Q: What does HSE06 give for tetragonal BaPd2Ag4 (I4/mmm, tetragonal)?
A: The computed VBM–CBM gap is 0.0 eV.

Q: What does HSEsol+SOC give for tetragonal ZrTi2CuN (P4/mmm, tetragonal)?
A: The computed VBM–CBM gap is 0.0 eV.